Simulation summary

Calculations on TiWVC3 (space group P3m1, #156) (+1% biaxial strain parallel to (10-10)) with HSE12s yield an atomic volume of 9.7 Å³ per atom.
With MACE-MPA-0+D3(BJ) (machine-learned potential), we obtain for Ca2Sc2O5 (space group P4/mmm, #123) an atomic volume of 13.6 Å³ per atom.
With PET-OMAD-S (machine-learned potential), we obtain for ordered Sc0.5In0.25Al0.25N (space group R3m, #160) an atomic volume of 10.8 Å³ per atom.
With HISS+SOC, we obtain for HfTaVC2 (space group C2) an atomic volume of 12.8 Å³ per atom.
Calculations on Mn2CoGa (space group F-43m, #216) (+2.4% biaxial strain parallel to (001)) with r²SCAN yield an atomic volume of 12.9 Å³ per atom.
With PET-MAD-S 1.6 (machine-learned potential), we obtain for Ag2P (space group Fm-3m, #225) an atomic volume of 18.6 Å³ per atom.
With PET-OMat-S (machine-learned potential), we obtain for NbSi2C3 (space group Imm2, #44) an atomic volume of 11.7 Å³ per atom.
With optB88-vdW, we obtain for Mg2RuH6 (space group Fm-3m) an atomic volume of 8.1 Å³ per atom.
With r²SCAN, we obtain for ordered Ga0.2Al0.8N (space group Imm2, #44) (uniaxial strain ε = +0.5% along [100]) an atomic volume of 10.6 Å³ per atom.
Calculations on MoPt3 (space group I4/mmm) with PBEsol yield an atomic volume of 14.9 Å³ per atom.
With PET-MAD-S 1.6 (machine-learned potential), we obtain for Ba2RuN2 (space group I4/mmm, #139) an atomic volume of 22.4 Å³ per atom.
With PBEsol, we obtain for TiMoNi2Zn2 (space group P-3m1, #164) an atomic volume of 12.7 Å³ per atom.
Calculations on VPd (space group Pmma, #51) (uniaxial strain ε = +0.75% along [100]) with HSE12 yield an atomic volume of 13.8 Å³ per atom.
With HSE06, we obtain for Pb2ZnSn3S6 (space group C2/m) an atomic volume of 24.6 Å³ per atom.
With PET-OMat-S (machine-learned potential), we obtain for SrHfO3 (strontium hafnate) (space group R-3, #148) an atomic volume of 15.1 Å³ per atom.
Calculations on RuNiGe2 (space group P4/mmm, #123) with r²SCAN yield an atomic volume of 13.1 Å³ per atom.